bismuth germanate (space group I4/mmm) was studied in HSE06+D3(BJ), where its computed direct band gap equals 3.398 eV and its median optical transition energy E_med equals 7.963 eV. As measured, Bi4Ge3O12 (eulytite, I-43d) has a band gap of 4.1 eV (298 K, approximate).